DFT results

Zn5S2Te3 [I-4m2], (100) surface, 8.2 Å film
functional: DFT-HSE06
E_vac − E_VBM: 5.67 eV

Li2PdSb [F-43m, No. 216], neutral Li antisite on the Sb site (LiSb), 32-atom cell, chemical potentials of the pure elements
functional: DFT-PBEsol
defect formation energy: 1.64 eV

ZrAu2, slab model of the (100) surface, thickness ~7 Å, Ag replacing the outermost Au atoms
functional: HSE12s
density of states within about 0.2 eV of the Fermi energy: 0.835 states/eV per atom

Y5RhAu4 [P4/mmm], (101) surface, 10.3 Å film
functional: PET-OMAD-S (machine-learned potential)
surface formation energy: 1.24 J m-2

TlIn4I5 [Immm], (100) surface, 7.2 Å film
functional: WC
electron affinity: 3.34 eV

L11 PtCu [R-3m, No. 166], Ti replacing Pt (TiPt), 1 in every 16 substituted
functional: HISS
density of states within about 0.4 eV of the Fermi energy: 0.354 states/eV per atom

Y4Sn3 [I-43d], neutral Sn-on-Y antisite, 28-atom cell, Y-rich
functional: DFT-HSE06
remark: doubtful: it includes the strain energy of another functional's geometry
defect formation energy: 4.45 eV

Ag3Al4 [R-3m, No. 166]
functional: MACE-MPA-0 (machine-learned potential)
lowest optical phonon frequency at Γ (imaginary shown as negative): 40.01 cm-1

Sc2Co2Si(100) surface [Immm, No. 71], 7.5 Å thin film
functional: HISS
calculated E_g: 0.00 eV

SrMg2Zn2O5 [C2/m, No. 12]
functional: DFT-PBEsol
electron band mass: 0.29 mₑ

La2Ga2Sn [P4/mbm]
functional: MS0
density of states within about 0.4 eV of the Fermi energy: 0.562 states/eV per atom

CaNbB4, slab model of the (11-20) surface, thickness ~8 Å, Sr replacing the outermost Ca atoms
functional: DFT-HSE06
density of states within about 0.2 eV of the Fermi energy: 0.310 states/eV per atom

AuCuIn4(101) surface [P4/mmm, No. 123], 3.7 Å thin film
functional: DFT-HSE06
density of states within about 0.2 eV of the Fermi energy: 0.346 states/eV per atom

Hf3Pd4Ge2Si2 [C2/m, No. 12], Zr replacing Hf (ZrHf) (13-fold site), 1 in every 9 substituted
functional: SevenNet-0 (machine-learned potential)
substitution energy: -0.21 eV

Hf5Zn(010) surface [Cmmm, No. 65], 6.5 Å thin film
functional: r²SCAN+SOC
vacuum work function: 3.84 eV

SrNi2ZnF8 [Cmmm, No. 65]
functional: DFT-PBEsol
remark: without LO-TO splitting
highest optical phonon frequency at Γ: 500 cm-1

ThCr2Si2-type SrRh2As2, Sb replacing As (SbAs), 1 in every 10 substituted
functional: WC
remark: doubtful: it includes the strain energy of another functional's geometry
substitution energy: 0.58 eV

WAl12 [Im-3, No. 204], Ti replacing W (TiW), 1 in every 4 substituted
functional: DFT-HSE06
substitution energy: 0.53 eV

1T-niobium disulfide [P-3m1, No. 164], Sb replacing S (SbS), 1 in every 18 substituted
functional: r²SCAN+rVV10
remark: doubtful: it includes the strain energy of another functional's geometry
substitution energy: 2.12 eV

Zr3Fe2Ir(110) surface [P4/mmm, No. 123], 6.8 Å thin film
functional: DFT-HSE06
remark: doubtful
vacuum work function: 4.02 eV

CaRh2GaGe [I4mm], (100) surface, 4.2 Å film
functional: r²SCAN+SOC
density of states within about 0.2 eV of the Fermi energy: 0.665 states/eV per atom

AsS2 [C2, No. 5], 2D sheet, 2-layer slab
functional: r²SCAN+D3(BJ)-ATM
electron band mass: 1.32 mₑ

Ga4Al2NP5 [P3m1], neutral Al vacancy (site 2 of 2), 36-atom cell
functional: PBE0
remark: doubtful: the moment doesn't fit the electron count, so bands are partly filled on this k-mesh
total spin moment m_s of the cell: 1.5 μB
highest spin moment of any atom: 0.093 μB

WCo2Al [P4/mmm, No. 123]
functional: r²SCAN+rVV10
ΔH_f: -0.19 eV per atom

orthorhombic silicon diselenide, Li replacing Si (LiSi), 1 in every 12 substituted
functional: r²SCAN+D3(BJ)
total spin moment m_s of the cell: 3 μB
highest spin moment of any atom: 0.311 μB

CdAl4P4S [Cm, No. 8]
functional: PBEsol+D3(BJ)
remark: doubtful
electron band mass: 0.35 mₑ

Mo3WReS9Te [Cm, No. 8]
functional: r²SCAN+D3(BJ)
ΔH_f: -0.83 eV per atom

Rh3Cu3Ni2 [Amm2, No. 38]
functional: DFT (LDA)
remark: doubtful: it includes the strain energy of another functional's geometry
ΔH_f: 0.15 eV per atom

Cs2LiMnH6 [P-3], neutral He interstitial, 30-atom cell
functional: LAK
total spin moment m_s of the cell: 6 μB
highest spin moment of any atom: 2.102 μB

ordered W0.5Mo0.5S0.5Te1.5 [P3m1, No. 156]
functional: optB88-vdW
calculated energy of the lowest unoccupied state relative to the highest occupied state: 0.000 eV

VNi2Te3 [P21/m, No. 11]
functional: SOGGA
remark: doubtful: it includes the strain energy of another functional's geometry
ΔH_f: -0.33 eV per atom

Y3Ta6ON11 [Cm, No. 8], two solute atoms far from each other
functional: OFR2
density of states within about 0.4 eV of the Fermi energy: 0.224 states/eV per atom